hybrid DFT (HSE06) gives a (100)-oriented Zr4N3 surface (I4/mmm) (9.1-Å-thick slab) a work function of 2.62 eV.
PET-MAD-S 1.6 (machine-learned potential) gives Ir7Rh2 (P-31m) a shear modulus (VRH average) of 181.1 GPa, a polycrystalline Young's modulus (Hill) of 446.1 GPa, an elastic stiffness coefficient c11 of 536.2 GPa, an elastic stiffness coefficient c12 of 158.8 GPa, an elastic stiffness coefficient c13 of 137.0 GPa and an elastic stiffness coefficient c33 of 557.8 GPa.
hybrid DFT (HSE06) predicts that a (110)-oriented NiFe3Mn surface (I4mm) (7.9-Å-thick slab) (remark: doubtful: it includes the strain energy of another functional's geometry) has a surface energy σ of 1.69 J m-2.
DFT (r2SCAN) gives the point defect Te_S (next to 1 Ag and 3 In) in silver indium sulfide (Pmn2_1) (1 in every 16 substituted) a substitutional energy of 0.51 eV.
DFT (LDA) predicts that a (11-20)-oriented Cu3Pt3Co surface (R3m) (4.0-Å-thick slab) has a net spin moment of 0.37 Bohr magnetons per atom.
HISS gives Cu2MgO4 (I4_1/amd) a calculated largest spacing between adjacent energy levels near the Fermi level of 3.226 eV and a calculated energy gap between occupied and unoccupied states of 3.226 eV.
DFT-PBEsol predicts that Ir2Sb2TeS (P21) (remark: doubtful) has an electron effective mass m* of 0.66 m0.
DFT-PBEsol gives Cu5NiPt2 (R3m) a ΔHf of -0.03 eV atom⁻¹.
PET-MAD-S 1.6 (machine-learned potential) predicts that the point defect Pt_Ir^× in PtIrCaSi2 (P4/nmm) (30-atom supercell, elemental reference states) has a ΔEf of 0.01 eV.
DFT (LDA) gives a (101)-oriented Cu5AgPt4 surface (P4/mmm) (8.1-Å-thick slab) a work function of 4.98 eV.
LAK gives O substituting for N (site 1 of 5) in Ga3Al3N5Sb (P3m1) (20% O) a density of states N(E) averaged over approximately EF ± 0.4 eV of 0.081 states/eV per atom.
DFT (r2SCAN) gives the point defect V_Ru^× (next to 2 Rh and 10 Ru) in RhRu5 (R32) (cell size N_atoms = 24) a mean outward displacement of first-shell atoms from the defect site of -0.021 Å and a largest host-atom relaxation distance of 0.044 Å.
DFT (r2SCAN) gives a (110)-oriented AlV8 surface (I4/mmm) (6.3-Å-thick slab) a calculated VBM–CBM gap of 0.00 eV.
DFT (r2SCAN) gives the point defect Cu_Ag in AgCo3Ti8 (P4/mmm) (1 in every 4 substituted) (remark: doubtful) a cell spin magnetic moment of 6.52 Bohr magnetons.
DFT (r2SCAN) gives the point defect Cd_Tl in HgTlCl3 (Pnma) (1 in every 8 substituted) a unit cell dimension a of 9.284 Å, a length of lattice vector b of 4.357 Å, a unit-cell edge length c of 14.16 Å and a ΔV_atom/V_atom of 0.310 %.
mTASK gives the point defect Cl_i^× in IrNaRb2Cl6 (I4/m) (cell size N_atoms = 30) a cell spin magnetic moment of 1 Bohr magnetons and a largest local spin magnetic moment μ_spin of 0.210 Bohr magnetons.
DFT-PBEsol gives a (110)-oriented ZnMg5O6 surface (P-4m2) (7.9-Å-thick slab) a valence band maximum below the vacuum level of 5.02 eV.
r2SCAN+rVV10 gives Ti substituting for Bi in CsLi2BiBr6 (R-3) (1 in 4) a substitutional energy of -2.13 eV.
DFT (r2SCAN) gives a (010)-oriented InSrClBr2 surface (P2_1/m) (9.4-Å-thick slab) an electron affinity χ of 2.21 eV.
DFT-PBEsol gives the point defect Al_Au in A15 AuV3 (1 in every 8 substituted) a density of states N(E) averaged over approximately EF ± 0.4 eV of 1.300 states/eV per atom.
In the lab, undoped ZnMoO4 (wolframite, P2/c) shows a band gap of 3.22 eV. DFT (r2SCAN) gives the point defect As_Zn in β-zinc molybdate (1 in every 4 substituted) (remark: doubtful) a calculated largest spacing between adjacent energy levels near the Fermi level of 1.424 eV.
hybrid DFT (HSE06) predicts that the point defect Sn_Al (next to 3 Ni and 3 Pd) in Al2Ni3PdZr2 (P3m1) (1 in every 8 substituted) has a density of states N(E) averaged over approximately EF ± 0.4 eV of 0.453 states/eV per atom.
DFT (r2SCAN) predicts that Y substituting for Mn in MnCo2Ge (Fm-3m) (1 in 8) (remark: doubtful: two programs disagree under PBEsol) has a substitutional energy of 1.28 eV.
PET-MAD-S 1.6 (machine-learned potential) predicts that the (110) surface of BaMg3La2 (P4/mmm) (11.3 Å film) has a surface energy σ of 0.63 J m-2.